gaseous RuF6, name: ruthenium hexafluoride by binary-encounter-Bethe (BEB) theory on Hartree-Fock orbitals with an ωB97M-V threshold (remark: not checked against measurements; its ionization threshold is unsure; Hartree-Fock's electronic state may differ from DFT's) -> electron-impact ionization rate constant (Maxwellian EEDF, Te = 2 eV) 8.8e-18 m³/s, electron-impact ionization rate constant (Maxwellian EEDF, Te = 3 eV) 1.8e-16 m³/s, electron-impact ionization rate constant (Maxwellian EEDF, Te = 5 eV) 2.6e-15 m³/s, electron-impact ionization rate constant (Maxwellian EEDF, Te = 10 eV) 2.7e-14 m³/s
gaseous TeO2(OH), name: hydroxodioxotellurium by binary-encounter-Bethe (BEB) theory on Hartree-Fock orbitals with an ωB97M-V threshold (remark: not checked against measurements) -> electron-impact ionization rate constant (Maxwellian EEDF, Te = 2 eV) 7.9e-17 m³/s, electron-impact ionization rate constant (Maxwellian EEDF, Te = 3 eV) 8.4e-16 m³/s, electron-impact ionization rate constant (Maxwellian EEDF, Te = 5 eV) 6.9e-15 m³/s, electron-impact ionization rate constant (Maxwellian EEDF, Te = 10 eV) 4.3e-14 m³/s
gaseous SnMe3(OH), name: hydroxotrimethyltin by binary-encounter-Bethe (BEB) theory on Hartree-Fock orbitals with an ωB97M-V threshold (remark: not checked against measurements) -> electron-impact ionization rate constant (Maxwellian EEDF, Te = 2 eV) 2.8e-16 m³/s, electron-impact ionization rate constant (Maxwellian EEDF, Te = 3 eV) 2.5e-15 m³/s, electron-impact ionization rate constant (Maxwellian EEDF, Te = 5 eV) 1.7e-14 m³/s, electron-impact ionization rate constant (Maxwellian EEDF, Te = 10 eV) 9.5e-14 m³/s
gaseous Al(dmae), name: (2-dimethylaminoethoxo)aluminium by binary-encounter-Bethe (BEB) theory on Hartree-Fock orbitals with an ωB97M-V threshold (remark: not checked against measurements) -> electron-impact ionization rate constant (Maxwellian EEDF, Te = 2 eV) 1.3e-15 m³/s, electron-impact ionization rate constant (Maxwellian EEDF, Te = 3 eV) 6.6e-15 m³/s, electron-impact ionization rate constant (Maxwellian EEDF, Te = 5 eV) 3e-14 m³/s, electron-impact ionization rate constant (Maxwellian EEDF, Te = 10 eV) 1.3e-13 m³/s
gaseous AlH(nBu), name: butylhydridoaluminium by binary-encounter-Bethe (BEB) theory on Hartree-Fock orbitals with an ωB97M-V threshold (remark: not checked against measurements) -> electron-impact ionization rate constant (Maxwellian EEDF, Te = 2 eV) 1e-15 m³/s, electron-impact ionization rate constant (Maxwellian EEDF, Te = 3 eV) 5.3e-15 m³/s, electron-impact ionization rate constant (Maxwellian EEDF, Te = 5 eV) 2.6e-14 m³/s, electron-impact ionization rate constant (Maxwellian EEDF, Te = 10 eV) 1.1e-13 m³/s
gaseous Pt(CO)2, name: dicarbonylplatinum by binary-encounter-Bethe (BEB) theory on Hartree-Fock orbitals with an ωB97M-V threshold (remark: not checked against measurements; Hartree-Fock's electronic state may differ from DFT's) -> electron-impact ionization rate constant (Maxwellian EEDF, Te = 2 eV) 4.1e-16 m³/s, electron-impact ionization rate constant (Maxwellian EEDF, Te = 3 eV) 2.8e-15 m³/s, electron-impact ionization rate constant (Maxwellian EEDF, Te = 5 eV) 1.6e-14 m³/s, electron-impact ionization rate constant (Maxwellian EEDF, Te = 10 eV) 7.7e-14 m³/s
gaseous HfF4(AsH3), name: (arsine)tetrafluorohafnium by binary-encounter-Bethe (BEB) theory on Hartree-Fock orbitals with an ωB97M-V threshold (remark: not checked against measurements; Hartree-Fock's electronic state may differ from DFT's) -> electron-impact ionization rate constant (Maxwellian EEDF, Te = 2 eV) 7.5e-17 m³/s, electron-impact ionization rate constant (Maxwellian EEDF, Te = 3 eV) 8.7e-16 m³/s, electron-impact ionization rate constant (Maxwellian EEDF, Te = 5 eV) 7.9e-15 m³/s, electron-impact ionization rate constant (Maxwellian EEDF, Te = 10 eV) 5.5e-14 m³/s
gaseous AlCl3(AsH3), name: (arsine)trichloroaluminium by binary-encounter-Bethe (BEB) theory on Hartree-Fock orbitals with an ωB97M-V threshold (remark: not checked against measurements) -> electron-impact ionization rate constant (Maxwellian EEDF, Te = 2 eV) 2.6e-16 m³/s, electron-impact ionization rate constant (Maxwellian EEDF, Te = 3 eV) 2.7e-15 m³/s, electron-impact ionization rate constant (Maxwellian EEDF, Te = 5 eV) 2.1e-14 m³/s, electron-impact ionization rate constant (Maxwellian EEDF, Te = 10 eV) 1.1e-13 m³/s
gaseous Ru(allyl)Br(CO)2, name: (allyl)bromodicarbonylruthenium by binary-encounter-Bethe (BEB) theory on Hartree-Fock orbitals with an ωB97M-V threshold (remark: not checked against measurements; Hartree-Fock's electronic state may differ from DFT's) -> electron-impact ionization rate constant (Maxwellian EEDF, Te = 2 eV) 7.6e-16 m³/s, electron-impact ionization rate constant (Maxwellian EEDF, Te = 3 eV) 5.1e-15 m³/s, electron-impact ionization rate constant (Maxwellian EEDF, Te = 5 eV) 2.9e-14 m³/s, electron-impact ionization rate constant (Maxwellian EEDF, Te = 10 eV) 1.4e-13 m³/s
gaseous GaH(AsH3), name: (arsine)hydridogallium by binary-encounter-Bethe (BEB) theory on Hartree-Fock orbitals with an ωB97M-V threshold (remark: not checked against measurements) -> electron-impact ionization rate constant (Maxwellian EEDF, Te = 2 eV) 8.4e-16 m³/s, electron-impact ionization rate constant (Maxwellian EEDF, Te = 3 eV) 4.7e-15 m³/s, electron-impact ionization rate constant (Maxwellian EEDF, Te = 5 eV) 2.2e-14 m³/s, electron-impact ionization rate constant (Maxwellian EEDF, Te = 10 eV) 8.8e-14 m³/s
gaseous SeO3, name: selenium trioxide by binary-encounter-Bethe (BEB) theory on Hartree-Fock orbitals with an ωB97M-V threshold (remark: not checked against measurements) -> electron-impact ionization rate constant (Maxwellian EEDF, Te = 2 eV) 4e-17 m³/s, electron-impact ionization rate constant (Maxwellian EEDF, Te = 3 eV) 5.1e-16 m³/s, electron-impact ionization rate constant (Maxwellian EEDF, Te = 5 eV) 4.8e-15 m³/s, electron-impact ionization rate constant (Maxwellian EEDF, Te = 10 eV) 3.3e-14 m³/s
gaseous InCl2(NEt2), name: dichloro(diethylamido)indium by binary-encounter-Bethe (BEB) theory on Hartree-Fock orbitals with an ωB97M-V threshold (remark: not checked against measurements) -> electron-impact ionization rate constant (Maxwellian EEDF, Te = 2 eV) 5e-16 m³/s, electron-impact ionization rate constant (Maxwellian EEDF, Te = 3 eV) 4e-15 m³/s, electron-impact ionization rate constant (Maxwellian EEDF, Te = 5 eV) 2.7e-14 m³/s, electron-impact ionization rate constant (Maxwellian EEDF, Te = 10 eV) 1.5e-13 m³/s
gaseous MoS3, name: molybdenum trisulfide by binary-encounter-Bethe (BEB) theory on Hartree-Fock orbitals with an ωB97M-V threshold (remark: not checked against measurements; Hartree-Fock's electronic state may differ from DFT's) -> electron-impact ionization rate constant (Maxwellian EEDF, Te = 2 eV) 7e-16 m³/s, electron-impact ionization rate constant (Maxwellian EEDF, Te = 3 eV) 5.1e-15 m³/s, electron-impact ionization rate constant (Maxwellian EEDF, Te = 5 eV) 2.9e-14 m³/s, electron-impact ionization rate constant (Maxwellian EEDF, Te = 10 eV) 1.3e-13 m³/s
gaseous Zr(OEt)2, name: diethoxozirconium by binary-encounter-Bethe (BEB) theory on Hartree-Fock orbitals with an ωB97M-V threshold (remark: not checked against measurements; Hartree-Fock's electronic state may differ from DFT's; a ground state's spin is unsure; spin-contaminated) -> electron-impact ionization rate constant (Maxwellian EEDF, Te = 2 eV) 2.8e-15 m³/s, electron-impact ionization rate constant (Maxwellian EEDF, Te = 3 eV) 1.1e-14 m³/s, electron-impact ionization rate constant (Maxwellian EEDF, Te = 5 eV) 4.1e-14 m³/s, electron-impact ionization rate constant (Maxwellian EEDF, Te = 10 eV) 1.6e-13 m³/s
gaseous Hf(vinyl)Cl3, name: trichloro(vinyl)hafnium by binary-encounter-Bethe (BEB) theory on Hartree-Fock orbitals with an ωB97M-V threshold (remark: not checked against measurements; Hartree-Fock's electronic state may differ from DFT's) -> electron-impact ionization rate constant (Maxwellian EEDF, Te = 2 eV) 2.6e-16 m³/s, electron-impact ionization rate constant (Maxwellian EEDF, Te = 3 eV) 2.6e-15 m³/s, electron-impact ionization rate constant (Maxwellian EEDF, Te = 5 eV) 2e-14 m³/s, electron-impact ionization rate constant (Maxwellian EEDF, Te = 10 eV) 1.1e-13 m³/s
gaseous SiH3(OH), name: silanol by binary-encounter-Bethe (BEB) theory on Hartree-Fock orbitals with an ωB97M-V threshold (remark: not checked against measurements) -> electron-impact ionization rate constant (Maxwellian EEDF, Te = 2 eV) 7.6e-17 m³/s, electron-impact ionization rate constant (Maxwellian EEDF, Te = 3 eV) 8e-16 m³/s, electron-impact ionization rate constant (Maxwellian EEDF, Te = 5 eV) 6.3e-15 m³/s, electron-impact ionization rate constant (Maxwellian EEDF, Te = 10 eV) 3.7e-14 m³/s
gaseous ZnCl(OAc), name: (acetato)chlorozinc by binary-encounter-Bethe (BEB) theory on Hartree-Fock orbitals with an ωB97M-V threshold (remark: not checked against measurements) -> electron-impact ionization rate constant (Maxwellian EEDF, Te = 2 eV) 1.8e-16 m³/s, electron-impact ionization rate constant (Maxwellian EEDF, Te = 3 eV) 1.7e-15 m³/s, electron-impact ionization rate constant (Maxwellian EEDF, Te = 5 eV) 1.3e-14 m³/s, electron-impact ionization rate constant (Maxwellian EEDF, Te = 10 eV) 7.3e-14 m³/s
gaseous MnCl(CO)5, name: pentacarbonylchloromanganese by binary-encounter-Bethe (BEB) theory on Hartree-Fock orbitals with an ωB97M-V threshold (remark: not checked against measurements; its ionization threshold is unsure; Hartree-Fock's electronic state may differ from DFT's) -> electron-impact ionization rate constant (Maxwellian EEDF, Te = 2 eV) 4.9e-16 m³/s, electron-impact ionization rate constant (Maxwellian EEDF, Te = 3 eV) 3.3e-15 m³/s, electron-impact ionization rate constant (Maxwellian EEDF, Te = 5 eV) 2e-14 m³/s, electron-impact ionization rate constant (Maxwellian EEDF, Te = 10 eV) 1.1e-13 m³/s
gaseous Fe(dmbd), name: (2,3-dimethylbutadiene)iron by binary-encounter-Bethe (BEB) theory on Hartree-Fock orbitals with an ωB97M-V threshold (remark: not checked against measurements; its ionization threshold is unsure; Hartree-Fock's electronic state may differ from DFT's) -> electron-impact ionization rate constant (Maxwellian EEDF, Te = 2 eV) 1.6e-15 m³/s, electron-impact ionization rate constant (Maxwellian EEDF, Te = 3 eV) 7.5e-15 m³/s, electron-impact ionization rate constant (Maxwellian EEDF, Te = 5 eV) 3.3e-14 m³/s, electron-impact ionization rate constant (Maxwellian EEDF, Te = 10 eV) 1.4e-13 m³/s
gaseous GaEt2Cl, name: chlorodiethylgallium by binary-encounter-Bethe (BEB) theory on Hartree-Fock orbitals with an ωB97M-V threshold (remark: not checked against measurements) -> electron-impact ionization rate constant (Maxwellian EEDF, Te = 2 eV) 3.4e-16 m³/s, electron-impact ionization rate constant (Maxwellian EEDF, Te = 3 eV) 3e-15 m³/s, electron-impact ionization rate constant (Maxwellian EEDF, Te = 5 eV) 2.1e-14 m³/s, electron-impact ionization rate constant (Maxwellian EEDF, Te = 10 eV) 1.2e-13 m³/s
gaseous ReO3(OH), name: hydroxotrioxorhenium by binary-encounter-Bethe (BEB) theory on Hartree-Fock orbitals with an ωB97M-V threshold (remark: not checked against measurements; Hartree-Fock's electronic state may differ from DFT's) -> electron-impact ionization rate constant (Maxwellian EEDF, Te = 2 eV) 5.7e-17 m³/s, electron-impact ionization rate constant (Maxwellian EEDF, Te = 3 eV) 7e-16 m³/s, electron-impact ionization rate constant (Maxwellian EEDF, Te = 5 eV) 6.4e-15 m³/s, electron-impact ionization rate constant (Maxwellian EEDF, Te = 10 eV) 4.4e-14 m³/s
gaseous GeMe2, name: dimethylgermanium by binary-encounter-Bethe (BEB) theory on Hartree-Fock orbitals with an ωB97M-V threshold (remark: not checked against measurements; a structure keeps a stray imaginary mode) -> electron-impact ionization rate constant (Maxwellian EEDF, Te = 2 eV) 6.1e-16 m³/s, electron-impact ionization rate constant (Maxwellian EEDF, Te = 3 eV) 3.6e-15 m³/s, electron-impact ionization rate constant (Maxwellian EEDF, Te = 5 eV) 1.9e-14 m³/s, electron-impact ionization rate constant (Maxwellian EEDF, Te = 10 eV) 8.2e-14 m³/s
gaseous InH2(OiPr), name: dihydrido(isopropoxo)indium by binary-encounter-Bethe (BEB) theory on Hartree-Fock orbitals with an ωB97M-V threshold (remark: not checked against measurements) -> electron-impact ionization rate constant (Maxwellian EEDF, Te = 2 eV) 3.8e-16 m³/s, electron-impact ionization rate constant (Maxwellian EEDF, Te = 3 eV) 3e-15 m³/s, electron-impact ionization rate constant (Maxwellian EEDF, Te = 5 eV) 1.9e-14 m³/s, electron-impact ionization rate constant (Maxwellian EEDF, Te = 10 eV) 9.9e-14 m³/s
gaseous Ni(CO)3(N2), name: tricarbonyl(dinitrogen)nickel by binary-encounter-Bethe (BEB) theory on Hartree-Fock orbitals with an ωB97M-V threshold (remark: not checked against measurements; its ionization threshold is unsure; Hartree-Fock's electronic state may differ from DFT's) -> electron-impact ionization rate constant (Maxwellian EEDF, Te = 2 eV) 3e-16 m³/s, electron-impact ionization rate constant (Maxwellian EEDF, Te = 3 eV) 1.8e-15 m³/s, electron-impact ionization rate constant (Maxwellian EEDF, Te = 5 eV) 1.1e-14 m³/s, electron-impact ionization rate constant (Maxwellian EEDF, Te = 10 eV) 6.6e-14 m³/s
gaseous IMe, name: 1,3-dimethylimidazol-2-ylidene by binary-encounter-Bethe (BEB) theory on Hartree-Fock orbitals with an ωB97M-V threshold (remark: not checked against measurements) -> electron-impact ionization rate constant (Maxwellian EEDF, Te = 2 eV) 5.8e-16 m³/s, electron-impact ionization rate constant (Maxwellian EEDF, Te = 3 eV) 3.7e-15 m³/s, electron-impact ionization rate constant (Maxwellian EEDF, Te = 5 eV) 2.1e-14 m³/s, electron-impact ionization rate constant (Maxwellian EEDF, Te = 10 eV) 1e-13 m³/s
gaseous WF4Cl, name: chlorotetrafluorotungsten by binary-encounter-Bethe (BEB) theory on Hartree-Fock orbitals with an ωB97M-V threshold (remark: not checked against measurements; Hartree-Fock's electronic state may differ from DFT's) -> electron-impact ionization rate constant (Maxwellian EEDF, Te = 2 eV) 7.7e-17 m³/s, electron-impact ionization rate constant (Maxwellian EEDF, Te = 3 eV) 7.2e-16 m³/s, electron-impact ionization rate constant (Maxwellian EEDF, Te = 5 eV) 6.2e-15 m³/s, electron-impact ionization rate constant (Maxwellian EEDF, Te = 10 eV) 4.4e-14 m³/s
gaseous SH, name: sulfanyl radical by binary-encounter-Bethe (BEB) theory on Hartree-Fock orbitals with an ωB97M-V threshold (remark: not checked against measurements) -> electron-impact ionization rate constant (Maxwellian EEDF, Te = 2 eV) 1.2e-16 m³/s, electron-impact ionization rate constant (Maxwellian EEDF, Te = 3 eV) 1e-15 m³/s, electron-impact ionization rate constant (Maxwellian EEDF, Te = 5 eV) 6.5e-15 m³/s, electron-impact ionization rate constant (Maxwellian EEDF, Te = 10 eV) 3.2e-14 m³/s
gaseous TiF3, name: titanium trifluoride by binary-encounter-Bethe (BEB) theory on Hartree-Fock orbitals with an ωB97M-V threshold (remark: not checked against measurements; Hartree-Fock's electronic state may differ from DFT's) -> electron-impact ionization rate constant (Maxwellian EEDF, Te = 2 eV) 3.4e-17 m³/s, electron-impact ionization rate constant (Maxwellian EEDF, Te = 3 eV) 3.3e-16 m³/s, electron-impact ionization rate constant (Maxwellian EEDF, Te = 5 eV) 3e-15 m³/s, electron-impact ionization rate constant (Maxwellian EEDF, Te = 10 eV) 2.3e-14 m³/s
gaseous BH3(OMe2), name: (dimethyl ether)trihydridoboron by binary-encounter-Bethe (BEB) theory on Hartree-Fock orbitals with an ωB97M-V threshold (remark: not checked against measurements) -> electron-impact ionization rate constant (Maxwellian EEDF, Te = 2 eV) 1.7e-16 m³/s, electron-impact ionization rate constant (Maxwellian EEDF, Te = 3 eV) 1.6e-15 m³/s, electron-impact ionization rate constant (Maxwellian EEDF, Te = 5 eV) 1.1e-14 m³/s, electron-impact ionization rate constant (Maxwellian EEDF, Te = 10 eV) 6.4e-14 m³/s
gaseous IrH2Cl2, name: dichlorodihydridoiridium by binary-encounter-Bethe (BEB) theory on Hartree-Fock orbitals with an ωB97M-V threshold (remark: not checked against measurements; Hartree-Fock's electronic state may differ from DFT's) -> electron-impact ionization rate constant (Maxwellian EEDF, Te = 2 eV) 2e-16 m³/s, electron-impact ionization rate constant (Maxwellian EEDF, Te = 3 eV) 1.9e-15 m³/s, electron-impact ionization rate constant (Maxwellian EEDF, Te = 5 eV) 1.4e-14 m³/s, electron-impact ionization rate constant (Maxwellian EEDF, Te = 10 eV) 8e-14 m³/s
gaseous Ir(OAc)2, name: bis(acetato)iridium by binary-encounter-Bethe (BEB) theory on Hartree-Fock orbitals with an ωB97M-V threshold (remark: not checked against measurements; Hartree-Fock's electronic state may differ from DFT's) -> electron-impact ionization rate constant (Maxwellian EEDF, Te = 2 eV) 3.5e-16 m³/s, electron-impact ionization rate constant (Maxwellian EEDF, Te = 3 eV) 2.8e-15 m³/s, electron-impact ionization rate constant (Maxwellian EEDF, Te = 5 eV) 1.9e-14 m³/s, electron-impact ionization rate constant (Maxwellian EEDF, Te = 10 eV) 1.1e-13 m³/s
gaseous RhH(CO), name: carbonylhydridorhodium by binary-encounter-Bethe (BEB) theory on Hartree-Fock orbitals with an ωB97M-V threshold (remark: not checked against measurements; Hartree-Fock's electronic state may differ from DFT's) -> electron-impact ionization rate constant (Maxwellian EEDF, Te = 2 eV) 4.2e-16 m³/s, electron-impact ionization rate constant (Maxwellian EEDF, Te = 3 eV) 2.7e-15 m³/s, electron-impact ionization rate constant (Maxwellian EEDF, Te = 5 eV) 1.5e-14 m³/s, electron-impact ionization rate constant (Maxwellian EEDF, Te = 10 eV) 6.7e-14 m³/s